{"formula": "the reaction SiH3Cl* → SiH3* + Cl* on Si-terminated TaSi2(10-12) precovered with 11.8 Si per nm²", "case": "1.53 nm² cell", "xc": "rev-vdW-DF2", "Si-Cl bond length in the transition state (breaking bond) [Å]": 2.34, "transition-state imaginary-mode wavenumber with immobile slab atoms, sign dropped [cm-1]": 148, "transition-state net Bader charge of the adsorbate [e]": -0.14, "E_ZPE(TS) − E_ZPE(IS) [eV]": -0.02}
{"formula": "MoSi₂(110) surface step SiClCH₃(a) → SiCH₃(a) + Cl(a) (tetragonal phase, Mo/Si-terminated)", "xc": "rev-vdW-DF2", "Si-Cl bond length in the transition state (breaking bond) [Å]": 2.60, "transition-state imaginary-mode wavenumber with immobile slab atoms, sign dropped [cm-1]": 46, "transition-state net Bader charge of the adsorbate [e]": -0.51, "E_ZPE(TS) − E_ZPE(IS) [eV]": -0.01}